Calculations on scheelite calcium tungstate with r2SCAN's bands fitted to HSE06's (with spin-orbit coupling) yield a band-gap energy of the bands employed, from HSE06 with spin-orbit coupling (SOC) of 5.79 eV. Calculations on AgIn5Se8 (P-42m) with r2SCAN's bands fitted to HSE06's (with spin-orbit coupling) yield a band-gap energy of the bands employed, from HSE06 with spin-orbit coupling (SOC) of 1.19 eV. With r2SCAN's bands fitted to HSE06's (with spin-orbit coupling), we obtain for Y4Ga4O11 (P1) a band-gap energy of the bands employed, from HSE06 with spin-orbit coupling (SOC) of 2.80 eV. With r2SCAN's bands fitted to HSE06's (with spin-orbit coupling), we obtain for HgZnSeS (R3m) a band-gap energy of the bands employed, from HSE06 with spin-orbit coupling (SOC) of 1.14 eV. With r2SCAN's bands fitted to HSE06's (with spin-orbit coupling), we obtain for InGeSe (R-3m) a band-gap energy of the bands employed, from HSE06 with spin-orbit coupling (SOC) of 0.72 eV. With r2SCAN's bands fitted to HSE06's (with spin-orbit coupling), we obtain for AgZn2InS4 (I-4) (temperature: 600, bands: hse06, carriers: electrons, doping: 19) a band-gap energy of the bands employed, from HSE06 with spin-orbit coupling (SOC) of 2.09 eV. With r2SCAN's bands fitted to HSE06's (with spin-orbit coupling), we obtain for Ag2BeSiTe4 (I-42m) a band-gap energy of the bands employed, from HSE06 with spin-orbit coupling (SOC) of 0.63 eV. Calculations on Ba3ZnO4 (R-3c) with r2SCAN's bands fitted to HSE06's (with spin-orbit coupling) yield a band-gap energy of the bands employed, from HSE06 with spin-orbit coupling (SOC) of 3.45 eV. With r2SCAN's bands fitted to HSE06's (with spin-orbit coupling), we obtain for CuGaSeS (I212121) a band-gap energy of the bands employed, from HSE06 with spin-orbit coupling (SOC) of 1.73 eV. Calculations on Cd2ZnTe2Se (Cmc21) with r2SCAN's bands fitted to HSE06's (with spin-orbit coupling) yield a band-gap energy of the bands employed, from HSE06 with spin-orbit coupling (SOC) of 1.52 eV. Calculations on sulvanite-type copper tantalum selenide with r2SCAN's bands fitted to HSE06's (with spin-orbit coupling) yield a band-gap energy of the bands employed, from HSE06 with spin-orbit coupling (SOC) of 2.38 eV. Calculations on Li2HgSnTe4 (I-42m) with r2SCAN's bands fitted to HSE06's (with spin-orbit coupling) yield a band-gap energy of the bands employed, from HSE06 with spin-orbit coupling (SOC) of 0.98 eV.